Calculated properties

| compound | space group | case | method | remark | isotropic ⁶⁷Zn hyperfine coupling a [MHz] | axial ⁶⁷Zn hyperfine coupling b (A∥ = a + 2b) [MHz] |
|---|---|---|---|---|---|---|
| wurtzite ZnO | P63mc | vacancy of O, charge +1, spin 1/2, about C3v symmetry, nucleus: Zn with 4 O at 1.96 to 2.01 Å, 5.26 Å from the atom with the most spin, mean of 3 alike | PBEsol on HSE06 geometries | this charge is never the stable one; the isotropic part lacks core polarization | 3.14 | 0.33 |
| monoclinic indium gallium zinc oxide (InGaZnO4) | P2/m | gallium monovacancy, Ga and Zn ordered in rows, charge -2, spin 1/2, about Cs symmetry, nucleus: Zn with 4 O at 1.95 to 2.01 Å, 1.97 Å from the atom with the most spin, mean of 2 alike | r2SCAN on HSE06 geometries | this charge is never the stable one; a lower, rearranged state exists; the state is in doubt; the isotropic part lacks core polarization | -19.5 | -2.43 |